Relaxed structures from a DFT study of Ru on Si's site at the 90° Shockley partial in Si (Fd-3m)

They can include metastable forms and reference structures, such as a clean host or a free molecule. Learned potentials proposed many of the starting structures, and made any amorphous part.

The defect in the dipole's cell (RuSi575, charge +2), relaxed in r2SCAN:
576
Lattice="18.8433 -18.9121 -0.0004 21.0148 18.9121 -0.0003 0 0 15.3992" pbc="T T T"
Si 16.456 -12.98 0.04
Si 23.08 -12.991 0.049
Si 18.672 -12.197 0.038
Si 25.255 -12.155 0.043
Si 11.932 -9.839 0.027
Si 18.639 -9.834 0
Si 25.226 -9.819 -0.002
Si 7.474 -6.656 0.049
Si 9.704 -5.788 0.046
Si 30.745 3.4 0.041
Si 30.727 5.811 0.032
Si 32.955 6.677 0.039
Si 26.266 9.033 0.014
Si 21.79 9.847 0.001
Si 28.496 9.857 0.031
Si 15.162 12.178 0.031
Si 21.754 12.21 0.037
Si 17.342 13 0.032
Si 23.971 12.993 0.048
Si 21.002 -16.152 0.097
Si 16.562 -15.342 0.075
Si 9.694 -3.373 0.069
Si 31.841 -2.934 0.067
Si 5.066 -2.752 0.106
Si 35.363 2.771 0.078
Si 8.646 2.894 0.132
Si 4.34 3.566 0.102
Si 17.237 15.354 0.079
Si 23.867 15.355 0.088
Si 19.418 16.161 0.086
Si 37.959 -0.389 0.153
Si 2.473 0.4 0.182
Si 35.716 0.415 0.187
Si 31.565 -0.638 0.329
Si 4.731 -0.396 0.256
Si 9.085 0.616 0.534
Si 29.43 -0.569 1.32
Si 11.357 0.626 1.427
Si 15.752 -0.394 1.697
Si 13.15 -3.472 1.827
Si 19.915 -3.534 1.845
Si 26.444 -3.546 1.84
Si 15.45 -2.74 1.826
Si 22.156 -2.734 1.849
Si 22.508 -0.393 1.817
Si 18.017 0.395 1.765
Si 24.822 0.381 1.821
Si 18.296 2.746 1.823
Si 11.775 2.908 1.786
Si 20.534 3.546 1.839
Si 13.99 3.597 1.806
Si 14.052 5.938 1.848
Si 15.295 -9.828 1.927
Si 21.948 -9.837 1.925
Si 28.516 -9.795 1.874
Si 17.526 -9.049 1.92
Si 24.146 -9.027 1.917
Si 30.725 -6.767 1.875
Si 17.562 -6.684 1.882
Si 24.173 -6.678 1.884
Si 13.084 -5.852 1.88
Si 19.796 -5.896 1.878
Si 26.379 -5.893 1.862
Si 28.641 -2.78 1.895
Si 25.018 2.731 1.856
Si 27.329 3.389 1.894
Si 27.37 5.804 1.916
Si 20.64 5.908 1.875
Si 16.259 6.706 1.868
Si 22.874 6.692 1.886
Si 9.684 6.801 1.866
Si 16.279 9.054 1.907
Si 22.904 9.058 1.921
Si 11.897 9.824 1.872
Si 25.137 9.837 1.933
Si 18.478 9.854 1.916
Si 17.687 -16.139 2.012
Si 19.891 -15.35 2.014
Si 13.097 -13.002 1.968
Si 19.782 -12.99 1.971
Si 15.322 -12.2 1.959
Si 21.983 -12.196 1.967
Si 10.814 -9.023 1.954
Si 10.826 -6.619 1.959
Si 32.908 -5.966 1.963
Si 6.319 -5.889 1.98
Si 32.836 -3.633 2.036
Si 6.243 -3.517 2.018
Si 34.98 -2.759 2.01
Si 8.465 -2.651 2.03
Si 31.97 2.688 1.991
Si 5.436 2.765 2.038
Si 34.189 3.54 1.99
Si 7.567 3.658 2.044
Si 7.505 5.99 1.974
Si 29.605 6.63 1.953
Si 29.611 9.034 1.953
Si 18.437 12.211 1.956
Si 25.109 12.212 1.966
Si 20.638 13.002 1.966
Si 20.526 15.361 2.008
Si 22.729 16.149 2.019
Si 1.4 -0.402 2.102
Si 34.674 -0.403 2.134
Si 39.004 0.41 2.091
Si 5.801 0.418 2.205
Si 32.429 0.357 2.236
Si 8.082 -0.315 2.394
Ru 28.437 0.08 3.324
Si 12.377 -0.305 3.421
Si 14.672 0.406 3.597
Si 12.025 -2.647 3.744
Si 19.098 -0.397 3.694
Si 26.024 -0.395 3.744
Si 21.358 0.404 3.704
Si 15.001 2.751 3.723
Si 17.224 3.539 3.748
Si 10.773 3.758 3.736
Si 25.22 -9.827 3.847
Si 14.168 -9.043 3.847
Si 20.85 -9.049 3.844
Si 27.416 -9.048 3.8
Si 14.198 -6.662 3.81
Si 20.886 -6.687 3.808
Si 27.411 -6.728 3.789
Si 29.626 -6.045 3.793
Si 16.451 -5.899 3.8
Si 23.101 -5.885 3.805
Si 29.626 -3.74 3.782
Si 16.555 -3.534 3.757
Si 23.22 -3.528 3.778
Si 18.817 -2.749 3.76
Si 25.435 -2.711 3.766
Si 28.495 2.402 3.781
Si 21.627 2.757 3.76
Si 23.892 3.537 3.769
Si 17.328 5.899 3.789
Si 23.985 5.901 3.806
Si 10.777 6.062 3.78
Si 12.996 6.744 3.775
Si 19.544 6.697 3.8
Si 26.241 6.659 3.816
Si 12.996 9.066 3.796
Si 19.573 9.059 3.837
Si 15.194 9.842 3.835
Si 21.79 9.846 3.848
Si 21.001 -16.154 3.947
Si 16.547 -15.349 3.929
Si 16.448 -12.986 3.892
Si 23.077 -12.995 3.898
Si 18.666 -12.203 3.889
Si 25.253 -12.161 3.892
Si 11.932 -9.841 3.877
Si 18.634 -9.839 3.85
Si 7.476 -6.658 3.899
Si 9.706 -5.788 3.896
Si 9.696 -3.373 3.918
Si 31.69 -2.749 3.898
Si 30.957 -0.455 3.938
Si 35.344 2.763 3.934
Si 30.721 3.402 3.885
Si 30.729 5.807 3.879
Si 32.953 6.675 3.887
Si 26.264 9.044 3.851
Si 28.497 9.856 3.878
Si 15.156 12.179 3.879
Si 21.754 12.21 3.885
Si 17.335 13.005 3.884
Si 23.971 12.992 3.895
Si 17.227 15.361 3.929
Si 23.867 15.355 3.937
Si 19.41 16.162 3.939
Si 5.066 -2.752 3.955
Si 37.926 -0.392 4.025
Si 2.474 0.399 4.034
Si 8.647 2.893 3.982
Si 4.34 3.563 3.952
Si 4.732 -0.397 4.106
Si 35.663 0.405 4.072
Si 9.09 0.616 4.384
Si 11.362 0.627 5.277
Si 28.544 -0.64 5.429
Si 15.751 -0.393 5.547
Si 22.426 -0.389 5.625
Si 18.015 0.394 5.612
Si 24.689 0.385 5.552
Si 11.777 2.91 5.636
Si 27.312 3.43 5.624
Si 28.515 -9.797 5.723
Si 30.726 -6.786 5.719
Si 17.555 -6.69 5.731
Si 24.149 -6.707 5.736
Si 26.355 -5.95 5.719
Si 13.084 -5.853 5.73
Si 19.788 -5.902 5.726
Si 26.4 -3.619 5.691
Si 13.15 -3.472 5.677
Si 19.9 -3.54 5.691
Si 28.627 -2.956 5.723
Si 15.45 -2.74 5.676
Si 22.134 -2.738 5.687
Si 18.294 2.745 5.671
Si 24.999 2.731 5.683
Si 20.531 3.546 5.683
Si 13.992 3.598 5.655
Si 27.356 5.826 5.723
Si 14.053 5.938 5.697
Si 20.639 5.908 5.722
Si 16.26 6.705 5.717
Si 22.873 6.695 5.73
Si 9.684 6.799 5.715
Si 11.9 9.81 5.721
Si 13.077 -13.018 5.818
Si 19.776 -12.996 5.82
Si 15.307 -12.212 5.81
Si 21.978 -12.206 5.817
Si 21.937 -9.85 5.775
Si 15.287 -9.838 5.777
Si 17.519 -9.057 5.769
Si 10.813 -9.024 5.803
Si 24.135 -9.049 5.769
Si 10.827 -6.62 5.809
Si 6.32 -5.889 5.829
Si 32.884 -5.925 5.779
Si 32.791 -3.573 5.811
Si 34.947 -2.745 5.844
Si 31.92 2.676 5.833
Si 34.158 3.519 5.846
Si 7.504 5.988 5.824
Si 29.6 6.627 5.794
Si 29.611 9.032 5.803
Si 16.279 9.053 5.754
Si 22.904 9.06 5.768
Si 25.136 9.839 5.777
Si 18.477 9.855 5.765
Si 18.435 12.213 5.802
Si 25.11 12.212 5.814
Si 20.638 13 5.813
Si 17.683 -16.143 5.86
Si 19.887 -15.355 5.863
Si 6.245 -3.517 5.867
Si 8.467 -2.651 5.879
Si 34.434 -0.421 5.93
Si 39.003 0.407 5.938
Si 5.437 2.764 5.888
Si 7.568 3.657 5.894
Si 20.525 15.359 5.854
Si 22.728 16.147 5.867
Si 1.399 -0.404 5.951
Si 32.043 0.295 5.979
Si 5.804 0.417 6.054
Si 8.086 -0.315 6.243
Si 12.378 -0.305 7.272
Si 14.673 0.407 7.449
Si 27.88 0.361 7.445
Si 19.089 -0.397 7.547
Si 25.634 -0.403 7.524
Si 27.416 -6.742 7.646
Si 29.638 -6.075 7.644
Si 16.552 -3.536 7.608
Si 23.184 -3.54 7.622
Si 25.401 -2.756 7.608
Si 18.813 -2.75 7.611
Si 12.026 -2.646 7.594
Si 21.345 0.407 7.554
Si 28.366 2.687 7.61
Si 15.001 2.753 7.574
Si 21.621 2.76 7.608
Si 17.225 3.537 7.598
Si 23.884 3.542 7.605
Si 10.774 3.757 7.586
Si 17.328 5.896 7.637
Si 10.778 6.063 7.63
Si 12.999 6.741 7.627
Si 19.544 6.696 7.649
Si 12.998 9.062 7.648
Si 16.442 -12.992 7.739
Si 23.076 -12.997 7.748
Si 18.66 -12.208 7.738
Si 25.252 -12.166 7.743
Si 11.926 -9.847 7.727
Si 18.628 -9.845 7.7
Si 25.219 -9.832 7.699
Si 20.844 -9.056 7.694
Si 27.418 -9.06 7.654
Si 14.164 -9.047 7.697
Si 7.476 -6.657 7.748
Si 14.195 -6.665 7.66
Si 20.873 -6.695 7.659
Si 16.449 -5.901 7.65
Si 23.085 -5.897 7.655
Si 9.706 -5.788 7.745
Si 29.65 -3.775 7.655
Si 30.712 3.384 7.745
Si 30.709 5.8 7.736
Si 23.981 5.906 7.651
Si 26.238 6.66 7.651
Si 32.941 6.666 7.74
Si 26.262 9.046 7.695
Si 19.574 9.058 7.685
Si 21.79 9.846 7.696
Si 15.189 9.857 7.671
Si 28.496 9.857 7.727
Si 15.145 12.201 7.699
Si 21.754 12.209 7.732
Si 17.329 13.011 7.725
Si 23.972 12.992 7.743
Si 21.001 -16.156 7.795
Si 16.54 -15.355 7.774
Si 9.696 -3.373 7.768
Si 31.762 -2.866 7.797
Si 5.068 -2.753 7.803
Si 37.867 -0.396 7.829
Si 35.567 0.388 7.846
Si 35.334 2.758 7.774
Si 8.649 2.893 7.832
Si 4.34 3.561 7.801
Si 17.213 15.368 7.764
Si 23.869 15.354 7.783
Si 19.399 16.163 7.775
Si 2.479 0.398 7.878
Si 4.736 -0.398 7.954
Si 31.251 -0.591 8.117
Si 9.092 0.616 8.235
Si 11.364 0.627 9.128
Si 29.042 -0.637 9.164
Si 15.751 -0.393 9.4
Si 26.415 -3.599 9.535
Si 13.15 -3.471 9.527
Si 19.895 -3.54 9.544
Si 28.626 -2.911 9.531
Si 15.45 -2.739 9.527
Si 22.128 -2.737 9.544
Si 22.384 -0.384 9.498
Si 18.015 0.395 9.469
Si 24.626 0.418 9.475
Si 18.294 2.747 9.523
Si 24.967 2.761 9.542
Si 11.778 2.91 9.487
Si 20.531 3.548 9.536
Si 27.263 3.507 9.546
Si 13.993 3.599 9.508
Si 15.289 -9.835 9.627
Si 21.939 -9.848 9.624
Si 28.517 -9.803 9.577
Si 17.52 -9.055 9.62
Si 24.136 -9.045 9.618
Si 30.735 -6.794 9.578
Si 17.554 -6.689 9.582
Si 24.155 -6.701 9.583
Si 32.912 -5.974 9.647
Si 13.084 -5.852 9.58
Si 19.785 -5.902 9.579
Si 26.36 -5.935 9.564
Si 14.053 5.94 9.551
Si 20.639 5.909 9.572
Si 27.335 5.879 9.592
Si 16.261 6.707 9.561
Si 22.872 6.695 9.581
Si 9.685 6.794 9.568
Si 16.278 9.056 9.591
Si 22.903 9.061 9.618
Si 11.903 9.804 9.576
Si 25.135 9.84 9.626
Si 18.478 9.854 9.611
Si 18.435 12.212 9.644
Si 17.681 -16.144 9.703
Si 19.886 -15.355 9.709
Si 13.085 -13.01 9.668
Si 19.777 -12.996 9.668
Si 15.312 -12.207 9.659
Si 21.978 -12.205 9.666
Si 10.813 -9.021 9.654
Si 10.827 -6.617 9.659
Si 6.32 -5.889 9.678
Si 32.85 -3.641 9.703
Si 6.244 -3.517 9.717
Si 34.981 -2.753 9.71
Si 8.466 -2.651 9.729
Si 38.98 0.403 9.748
Si 31.949 2.673 9.695
Si 5.436 2.763 9.737
Si 34.174 3.53 9.693
Si 7.568 3.655 9.744
Si 7.505 5.987 9.675
Si 29.595 6.638 9.652
Si 29.609 9.04 9.654
Si 25.109 12.213 9.663
Si 20.637 13.001 9.658
Si 20.523 15.361 9.694
Si 22.727 16.146 9.71
Si 1.385 -0.406 9.778
Si 34.588 -0.407 9.844
Si 5.804 0.417 9.903
Si 32.304 0.326 9.976
Si 8.085 -0.315 10.093
Si 12.381 -0.304 11.125
Si 28.05 0.328 11.156
Si 25.76 -0.394 11.338
Si 14.678 0.407 11.303
Si 12.027 -2.646 11.444
Si 19.085 -0.396 11.411
Si 21.337 0.411 11.433
Si 28.402 2.67 11.447
Si 15.004 2.752 11.426
Si 10.774 3.756 11.438
Si 18.635 -9.837 11.549
Si 25.221 -9.828 11.548
Si 27.419 -9.051 11.503
Si 14.167 -9.044 11.547
Si 20.85 -9.048 11.544
Si 14.197 -6.663 11.51
Si 20.882 -6.687 11.508
Si 27.42 -6.731 11.491
Si 29.639 -6.05 11.489
Si 16.45 -5.899 11.502
Si 23.096 -5.886 11.502
Si 29.648 -3.746 11.472
Si 16.552 -3.535 11.46
Si 23.203 -3.528 11.47
Si 18.813 -2.749 11.466
Si 25.424 -2.737 11.451
Si 21.613 2.763 11.466
Si 17.227 3.541 11.45
Si 23.873 3.552 11.475
Si 17.328 5.902 11.487
Si 23.975 5.915 11.509
Si 10.778 6.061 11.483
Si 12.996 6.746 11.482
Si 19.546 6.695 11.502
Si 26.226 6.686 11.521
Si 12.996 9.069 11.509
Si 19.573 9.058 11.535
Si 15.201 9.828 11.526
Si 21.791 9.844 11.548
Si 21 -16.155 11.642
Si 16.556 -15.344 11.623
Si 16.452 -12.982 11.589
Si 23.077 -12.995 11.597
Si 18.669 -12.2 11.587
Si 25.253 -12.162 11.593
Si 11.929 -9.841 11.577
Si 7.475 -6.653 11.599
Si 9.706 -5.786 11.596
Si 9.696 -3.371 11.619
Si 31.781 -2.888 11.644
Si 35.357 2.769 11.626
Si 30.732 3.397 11.591
Si 4.338 3.562 11.649
Si 30.719 5.81 11.585
Si 32.949 6.673 11.589
Si 26.257 9.063 11.554
Si 28.495 9.862 11.58
Si 15.171 12.16 11.559
Si 21.752 12.209 11.582
Si 17.344 12.999 11.578
Si 23.971 12.988 11.595
Si 17.246 15.354 11.62
Si 23.865 15.352 11.632
Si 19.424 16.16 11.63
Si 5.064 -2.753 11.652
Si 37.951 -0.391 11.695
Si 2.465 0.397 11.715
Si 35.706 0.413 11.724
Si 8.647 2.893 11.683
Si 4.726 -0.398 11.797
Si 31.333 -0.607 11.986
Si 9.089 0.616 12.085
Si 29.097 -0.604 12.997
Si 11.36 0.626 12.978
Si 15.756 -0.393 13.257
Si 22.449 -0.383 13.342
Si 18.023 0.396 13.333
Si 24.722 0.406 13.306
Si 11.777 2.908 13.337
Si 28.516 -9.795 13.427
Si 30.725 -6.757 13.437
Si 17.561 -6.684 13.432
Si 24.166 -6.688 13.432
Si 13.085 -5.851 13.43
Si 19.793 -5.896 13.428
Si 26.371 -5.916 13.411
Si 26.443 -3.576 13.381
Si 13.151 -3.471 13.378
Si 19.907 -3.534 13.394
Si 28.657 -2.876 13.372
Si 15.452 -2.739 13.379
Si 22.144 -2.731 13.392
Si 18.295 2.748 13.377
Si 24.989 2.754 13.39
Si 20.533 3.546 13.398
Si 27.284 3.493 13.383
Si 13.992 3.597 13.357
Si 14.054 5.937 13.4
Si 20.64 5.908 13.429
Si 27.345 5.869 13.436
Si 16.261 6.706 13.418
Si 22.874 6.693 13.443
Si 9.684 6.8 13.417
Si 11.895 9.831 13.432
Si 13.096 -13.001 13.517
Si 19.783 -12.991 13.519
Si 15.322 -12.2 13.509
Si 21.983 -12.198 13.516
Si 15.295 -9.829 13.477
Si 21.945 -9.841 13.474
Si 10.815 -9.019 13.504
Si 17.526 -9.049 13.469
Si 24.142 -9.035 13.467
Si 10.827 -6.616 13.509
Si 32.926 -6.003 13.489
Si 6.317 -5.888 13.53
Si 32.884 -3.682 13.53
Si 31.97 2.686 13.54
Si 34.192 3.542 13.542
Si 7.504 5.99 13.525
Si 29.601 6.639 13.501
Si 29.611 9.041 13.504
Si 16.281 9.053 13.455
Si 22.903 9.059 13.474
Si 25.136 9.835 13.491
Si 18.48 9.851 13.465
Si 18.44 12.208 13.502
Si 25.108 12.21 13.52
Si 20.641 12.999 13.513
Si 17.692 -16.138 13.556
Si 19.894 -15.349 13.56
Si 6.24 -3.516 13.567
Si 35.002 -2.76 13.551
Si 8.463 -2.651 13.578
Si 1.41 -0.403 13.642
Si 39.022 0.412 13.621
Si 5.434 2.765 13.586
Si 7.566 3.658 13.594
Si 20.53 15.358 13.554
Si 22.732 16.147 13.566
Si 34.674 -0.404 13.669
Si 5.794 0.416 13.75
Si 32.423 0.352 13.774
Si 8.078 -0.315 13.941
Si 12.374 -0.306 14.972
Si 28.11 0.356 15.019
Si 25.818 -0.389 15.219
Si 14.669 0.407 15.15
Si 27.425 -6.713 15.342
Si 29.653 -3.663 15.349
Si 16.56 -3.532 15.31
Si 23.216 -3.519 15.32
Si 18.824 -2.747 15.316
Si 25.441 -2.727 15.298
Si 12.024 -2.647 15.294
Si 19.124 -0.397 15.263
Si 21.4 0.4 15.289
Si 28.417 2.688 15.301
Si 15.001 2.751 15.275
Si 21.634 2.755 15.319
Si 17.223 3.54 15.301
Si 23.898 3.529 15.334
Si 10.772 3.757 15.286
Si 17.327 5.899 15.341
Si 10.777 6.062 15.33
Si 12.996 6.746 15.327
Si 14.17 -9.041 15.397
Si 20.854 -9.044 15.394
Si 27.423 -9.037 15.353
Si 14.2 -6.66 15.36
Si 20.889 -6.682 15.357
Si 29.63 -5.99 15.356
Si 16.454 -5.897 15.351
Si 23.104 -5.878 15.352
Si 23.988 5.896 15.364
Si 26.247 6.64 15.389
Si 19.543 6.697 15.353
Si 12.997 9.069 15.351
Si 19.574 9.059 15.388
Si 15.196 9.841 15.385
